DFT results

reaction 5 Ta((CH3)3CN)(N(CH3)2)3(g) + 29/2 Si2Cl6(g) → Ta5Si3(s) + 5 CH3C(CH2)CH3(g) + 10 CH3NCH2(g) + 26 SiCl2(g) + 10 HCN(g) + 35 HCl(g) | ωB97M-V with measured sublimation enthalpies and rev-vdW-DF2's formation energy of the solid (remark: this method missed its lab check) | reaction enthalpy at 298 K 92.78 eV